DFT results

decomposition of adsorbed Ru(CO)4 to adsorbed Ru(CO)3 and adsorbed CO on Ru(0001) with 7.9 preadsorbed O atoms per nm², 1.02 nm² cell | rev-vdW-DF2 | Ru-O bond length in the transition state (breaking bond) 2.93 Å | magnitude of the TS imaginary frequency with the slab atoms held fixed 66 cm⁻¹ | net Bader charge of the adsorbate at the transition state -0.22 e | ZPVE correction to the forward barrier height -0.01 eV